[HSE] wurtzite aluminum nitride, O-Zr pair (O_N–Zr_Al), charge +1, spin 1/2, about Cs symmetry, nucleus: N with 4 Al at 1.90 to 2.00 Å and 1 Zr at 2.69 Å, 2.69 Å from the atom with the most spin: isotropic ¹⁴N hyperfine coupling a = 2.76 MHz, axial ¹⁴N hyperfine coupling b (A∥ = a + 2b) = 0.89 MHz, quadrupole coupling eQVzz/h of ¹⁴N = 0.77 MHz, field-gradient asymmetry η = 0.03, net spin on the atom (in its Voronoi cell) = 0.025 electrons, net s spin on the atom (in its PAW sphere) = 0.001 electrons
[DD-PBE0 on HSE06 geometries] hexagonal boron nitride, Al-vacancy pair (Al_B–V_N), at the measured lattice, charge 0, spin 1/2, about C2 symmetry, nucleus: N with 3 B at 1.43 to 1.47 Å, 1.43 Å from the atom with the most spin, mean of 2 alike: isotropic ¹⁴N hyperfine coupling a = 15.9 MHz, axial ¹⁴N hyperfine coupling b (A∥ = a + 2b) = 2.31 MHz, quadrupole coupling eQVzz/h of ¹⁴N = -0.27 MHz, net spin on the atom (in its Voronoi cell) = 0.030 electrons
[HSE] α-gallium nitride, Ca-Ca pair (Ca_Ga–Ca_Ga), charge -1, spin 1/2, about Cs symmetry, nucleus: N with 4 Ga at 1.93 to 1.96 Å, 2.94 Å from the atom with the most spin, mean of 2 alike: isotropic ¹⁴N hyperfine coupling a = 3.81 MHz, axial ¹⁴N hyperfine coupling b (A∥ = a + 2b) = 2.30 MHz, quadrupole coupling eQVzz/h of ¹⁴N = 0.27 MHz, field-gradient asymmetry η = 0.36, net spin on the atom (in its Voronoi cell) = 0.039 electrons, net s spin on the atom (in its PAW sphere) = 0.002 electrons